{"formula": "Ba3Ca3As2P4", "sg": "P-62m", "case": "neutral vacancy on the barium sublattice, 36-atom simulation cell, with respect to the elemental phases", "xc": "HSE06", "remark": "doubtful: it includes the strain energy of another functional's geometry", "formation energy [eV]": 4.73}
{"formula": "GaAsO4", "sg": "C222_1", "xc": "r2SCAN", "formation energy [eV/atom]": -1.64, "experiment": "GaAsO4 (P3121): formation enthalpy = -240.6 kcal/mol (298 K)"}